DFT results

- reaction Rh(MeCp)(chd)* → Rh(cyclo[C(CH2)CHCHCHCH])(chd)* + H* on Rh(111) precovered with 1.3 (MeCp) per nm², 1.57 nm² cell, chd: 1,3-cyclohexadiene: RPBE//rev-vdW-DF2 ΔΔE_TS (covered − clean, each vs. gas phase) 0.45 eV
- reaction Mo(PhEt)2* → Mo(PhEt)* + PhEt* on Mo(111), PhEt: ethylbenzene: rev-vdW-DF2 (remark: this method puts whole depositions too far uphill; an adsorbate's ring lies on the surface, and has nearly left its metal) surface reaction energy ΔE, each adsorbate in its own cell -3.13 eV
- amorphous ternary oxide containing indium and gallium in a mole ratio of 1 to 2, Ga atom (bonded to 4 O; 3.17 Å from the defect) at an O vacancy holding two H (charge 0; as two H on metals; the missing O was bonded to 2 Ga; nearest metals Ga at 1.7 Å, Ga at 1.9 Å, Ga at 2.6 Å, In at 3.4 Å and In at 3.5 Å): HSE06 on r2SCAN geometries (remark: such values missed their lab check; a learned potential made the glass; includes a lasting rearrangement of the glass) ⁷¹Ga NMR quadrupolar coupling parameter C_Q 18.1 MHz
- Ge (Fd-3m) doped with 1.56 at.% substitutional Mn (6.8×10²⁰ cm⁻³), periodic neutral impurities, r2SCAN lattice of the undoped host, spin-orbit coupling neglected, conduction band minimum taken at the L point: LAK on r2SCAN geometries (remark: not checked against measurements; its carriers are neither clearly free nor bound; the valence band edge is ill-defined) calculated average energy above Ev of the dopant-induced gap band in the majority-spin channel 0.19 eV, calculated offset from the valence band maximum to the bottom of the majority-spin in-gap dopant band -0.04 eV, calculated energy from the top of the valence band to the top of the majority-spin impurity band within the bandgap 0.50 eV, occupation of the spin-up (majority) impurity band in the bandgap 4 %, Mn site-projected character of the majority-spin impurity band (IB) within the bandgap 17 %, contribution of the atoms neighboring Mn to the majority-spin in-gap impurity band 25 %
- a (111) superlattice of perovskite BaTiO3 and BaZrO3, 2 and 2 cation planes in turn, stress-free, space group P1, pseudocubic axes a ≤ b ≤ c: DFT-PBEsol (remark: not checked against measurements; functionals disagree on whether it's polar) average Ti polar off-centering along a 0.009 Å, mean Ti polar displacement along the b axis 0.053 Å, mean polar displacement Δ_Ti along c 0.059 Å
- amorphous ZnSnO3 network, reaction Zn-O + NH3 → Zn-NH2 + H-O of one molecule with one Zn-O bond, 3-bond average, typical sites: r2SCAN on r2SCAN+rVV10 geometries (remark: the same calculation in r2SCAN+rVV10 missed its lab check on reaction energies; a learned potential made the glass; the search is unsure in glasses with a metal; at some sites it includes a lasting rearrangement of the glass; at some sites the energy may include a settling of the glass) net reaction energy E_rxn (reference: molecule in vacuum and empty glass matrix, negative values favorable) 1.42 eV
- amorphous SiO2 with a surface OH density of 4.1 nm⁻², reaction O-H* + O-SiMe(OMe)2* → (O)2SiMe(OMe)* + MeOH (later ligand exchange; following O-H* + SiMe(OMe)3 → O-SiMe(OMe)2* + MeOH; the grafted Si is bonded to one O of the surface), cell area 1.45 nm²: HSE06-D3(BJ)//r2SCAN+rVV10 (remark: one patch of a glass that a learned potential made) lowest unoccupied eigenvalue of the final-state slab (E_vac = 0, any gas-phase product removed) -1.25 eV
- individual Os atom on an uncovered InP(110) substrate: rev-vdW-DF2 (remark: the same calculation in r2SCAN+rVV10 missed its lab check on barriers; a lower site may have been missed; the adatom is metastable, as it's lower once it enters or rearranges the surface; it may sink or react before it hops; assumes that the spin changes freely along the path) Ea for hopping along the fast-diffusion direction 1.093 eV
- Ga replacing Hf near the interface of an amorphous HfO2 layer on amorphous In3GaZn2O8, interface 1, depth 1.9 Å into a-HfO2, 8 oxygen neighbors: DFT-r2SCAN (remark: one site in one model; a metastable level in HSE06; the same calculation in HSE06 missed its lab check) 0/-1 CTL referenced to the VBM of amorphous In3GaZn2O8 0.12 eV
- interstitial H in the near-interface region of the Al2O3/Al0.25Ga0.75N(0001) system, 5.0 Å into the Al0.25Ga0.75N from interface 2, the N face, (000-1), of Al0.25Ga0.75N against Al2O3, bonded to 1 N at charge +1, bonded to 1 Al + 2 Ga at charge -1: DFT-HSE06 (remark: one site in one model) net spin polarization N↑ − N↓ in charge state +1 0.00 μ_B, nearest-neighbour distance of the H atom (H–N), q = +1 1.007 Å, Q(H) from IAO analysis, charge state +1 0.24 e
- Ir substituting for one Si atom in the outermost atomic layer of Si-terminated NiSi2(111), relaxed Ir position: off-site: RPBE on rescaled rev-vdW-DF2 geometries (remark: the same calculation in rev-vdW-DF2 missed its lab check on pure metals) substitution energy of Ir for Si relative to bulk Ir and bulk Si 0.49 eV, impurity segregation energy, E(this site) − E(same site type 4.6 Å deep) 0.61 eV
- amorphous As2Se3, reaction Se-Se + H2 → Se-H + H-Se of one molecule with one Se-Se bond, at one 2.37 Å bond picked for a low transition state, with the attacked Se bonded to 1 Se and 1 As, and the leaving Se to 1 Se and 1 As at an angle of 86° to the bond, at the transition state: r2SCAN+rVV10 (remark: a learned potential made the glass; other bonds change too) imaginary vibrational frequency with the remaining glass atoms frozen 239 cm^-1, distance d between the Se at the site of attack and the leaving Se 3.96 Å, Se–H distance (attacked atom to the molecule's attacking atom) 1.85 Å, H(attacking)–H(transferred) distance 0.86 Å, Se···H distance (leaving atom to transferred atom) 1.95 Å
- regular aluminum–oxygen bond near the interface of SiO2 on the polar faces of Al0.25Ga0.75N, 0.1 Å into the amorphous SiO2 from interface 1, the metal face, (0001), of Al0.25Ga0.75N against SiO2, total charge 0, reaction: Al-O + H2O → Al-OH + H-O: r2SCAN+rVV10 (remark: one path at one site in one model; may include a change elsewhere in the stack; not checked against measurements) forward reaction barrier 2.39 eV, reverse activation energy 0.15 eV, energy of reaction (final minus initial state) 2.24 eV
- monoclinic HfO2, N–Ta defect pair (N_i–Ta_Hf), most stable configuration of each charge state: DFT-HSE06 (remark: the pair may not be bound; the supercell may bias an open shell's anisotropy; not checked against measurements) change in defect formation energy at -1.5% volumetric strain under hydrostatic deformation, charge state +3, Fermi level at the VBM 14 meV, change in defect formation energy at +1.5% volumetric strain under hydrostatic deformation, charge state +3, Fermi level at the VBM -60 meV, formation enthalpy change of the defect in charge state +3 with -2% equibiaxial strain in the (001) plane, Fermi energy at the valence-band edge -66 meV, formation enthalpy change of the defect in charge state +3 with +2% equibiaxial strain in the (001) plane, Fermi energy at the valence-band edge -90 meV, formation energy change ΔE_form at the VBM for defect charge +3 (uniaxial stress ∥ [100], -1% strain) -68 meV, formation energy change ΔE_form at the VBM for defect charge +3 (uniaxial stress ∥ [100], +1% strain) 61 meV
- a-In–Ga–Zn–O with cation ratio In:Ga:Zn = 1:1:4, Zn atom (bonded to 4 O; 4.00 Å from the defect) at an O vacancy (charge 0; the missing O was bonded to 1 Ga and 2 Zn; nearest metals Ga at 1.5 Å, Zn at 1.7 Å, Zn at 2.2 Å, Zn at 3.1 Å and Zn at 3.2 Å): DFT-r2SCAN (remark: not checked against measurements; a learned potential made the glass; with the core hole its sign may differ) initial-state contribution to the Zn 1s binding energy shift from the average over Zn atoms in the defect-free film -0.06 eV, ΔEB(Zn 1s, initial state) with respect to the same site in the defect-free cell -0.07 eV
- A-La2O3, Si–N defect pair (Si_La–N_O), charge +2, on the O site with 4 La at 2.37 to 2.45 Å, atom: N with 1 O at 1.54 Å, 1 Si at 1.77 Å and 2 La at 2.61 to 2.66 Å, part of the defect: HSE06 ΔSCF on r2SCAN geometries (remark: such values missed their lab check) ΔEB(N 1s) relative to N_O (q = -1) 3.52 eV
- silicon dangling bond with three silicon neighbors after bromine addition, close to the interface of HfO2 with Si(001), at a depth of 0.6 Å in Si, measured from interface 1 between its upper (001) face and HfO2: DFT-HSE06 (remark: one site in one model; the site was built around H, so may be tight; a lower structure may be missing; not checked against measurements) passivation energy relative to Br2 molecules (negative if exothermic) with the Fermi level at Si midgap -1.04 eV, passivation reaction energy ΔEr (products minus reactants, HBr source, 1/2 H2 by-product, EF at mid-gap of Si) -0.49 eV
- initially bare Au(100), after adsorbing 17.8 S per nm², 1.34 nm² cell: r2SCAN+rVV10 (remark: a rebuilt layer, which a real surface needn't reach; from a provisional projection) average back-bond ICOHP to Au before surface modification (bonds that stay intact, surface Au that receives 1 added S) -0.67 eV, mean ICOHP per intact Au–Au back bond in the modified surface, surface Au carrying 1 added S -0.66 eV
- abstraction reaction Al(CH3)2Cl + F → Al(CH2)(CH3)Cl + HF in the gas phase: ωB97X-D3(BJ) q_Al (Hirshfeld, product 1) 0.55 e, newly formed F–H bond distance in product 2 0.93 Å, MBO(F–H) for the new bond in the second product 0.97, Hirshfeld atomic charge of F in the second reaction product -0.22 e
- amorphous form of Ga2O3, O atom (neighbours Ga at 1.86 Å (which has 4 O), Ga at 1.87 Å (4 O), Ga at 1.92 Å (4 O); 2.36 Å from the defect) at an O vacancy (charge 0; the missing O was bonded to 3 Ga; nearest metals Ga at 1.6 Å, Ga at 1.8 Å, Ga at 2.1 Å, Ga at 3.1 Å and Ga at 3.3 Å), spectrum broadened by 1 eV, photon energies calibrated using the experimental ZnO peak: LAK with a full core hole on r2SCAN geometries (remark: not checked against measurements; a learned potential made the glass) maximum cross-section σ_max of the 1st of 4 O K-edge absorption peaks 1.00 Mb, maximum cross-section σ_max of O K-edge absorption peak 2 of 4 0.96 Mb, O K-edge XANES intensity at the top of peak 3 of 4 (as a cross section) 0.69 Mb, O K-edge XAS intensity at the top of peak 4 of 4 (as a cross section) 0.51 Mb
- a-In–Ga–Zn–O with cation ratio In:Ga:Zn = 5:1:3, O atom (bonded to 4 In at 2.07 to 2.46 Å), defect-free, melt-quenched sample 5: HSE06 on r2SCAN geometries (remark: such values missed their lab check; a learned potential made the glass) ¹⁷O C_Q 2.12 MHz
- Mo(NH3)I2* → Mo(NH2)I2* + H* on the Mo/N-terminated β-Mo2N(001) surface: optB88-vdW//rev-vdW-DF2 (remark: this method puts whole depositions too far uphill; the program warned about an electronic state) surface reaction energy ΔE, each adsorbate in its own cell -0.69 eV
- rutile TiO2 (P42/mnm), Ti-site Mn, charge 0, spin 3/2, about D2h symmetry, nucleus: O with 1 Mn at 1.90 Å and 2 Ti at 1.93 to 2.00 Å, 1.9 Å from the atom with the most spin, mean of 4 alike: DFT-HSE06 principal component of A(¹⁷O) with the smallest absolute value -1.85 MHz, ¹⁷O principal hyperfine coupling constant (middle by magnitude) -3.87 MHz, largest-magnitude principal value of the ¹⁷O hyperfine tensor 7.35 MHz, core correction A1c to the ¹⁷O Fermi-contact hyperfine coupling -0.09 MHz
- GaAs (F-43m), Fe_Ga substitutional defect in the Ga core of a pure-edge Lomer dislocation, Burgers vector 1/2⟨110⟩, line along ⟨110⟩, glide plane (001), core structure: 5/7 ring, one defect per 16.0 Å of line: DFT-r2SCAN (remark: the crystal between the cell's cores is strongly sheared) dNN(Fe) at the dislocation core, q = -1 2.39 Å, Loewdin partial charge of the iron atom at the dislocation core, for overall defect charge -1 0.96 e, Hirshfeld moment on the Fe atom at the dislocation core (q = -1) 3.34 μ_B, distance r from the core center, most stable site, charge state -1 9.1 Å, excess Voronoi volume of its most stable site in the clean dislocation core, for charge state -1 1.5 %